Pd5GaP (P4/mmm): theory against experiment

Lattice constant c
- calculated, DFT (r2SCAN): 6.795 Å
- measured: 6.735 Å (tetragonal)

Lattice constant a
- calculated, DFT (r2SCAN): 3.899 Å
- measured: 3.871 Å (tetragonal)